Computed values

## TiVCSi (P-3m1)
LDA (VWN) results
calculated band gap: 0.00 eV

## Sn2PbBaO6 (Amm2, #38), under biaxial strain of -0.5% in the (001) plane
GGA-PBEsol results
volume: 13.8 Å³ per atom

## ferroelectric perovskite cadmium titanium oxide (Pna21, #33), under biaxial strain of -2.25% in the (010) plane
r2SCAN+rVV10 results
calculated band gap: 2.65 eV
measured: unstrained CdTiO3 (phase not stated): band gap = 2.8 eV

## ZrTiO4 (C2/m, #12), +3% uniaxial deformation along [001]
r²SCAN results
onset of strong absorption (10 per μm): 3.867 eV
reflectance at 589 nm: 15.36 %
refractive index at 589 nm: 2.289
extinction coefficient at 589 nm: 0.000
refractive index at 193 nm: 2.293
extinction coefficient at 193 nm: 1.131
measured: ZrTiO4 (Pbcn): refractive index = 2.2 (film, at 500 nm)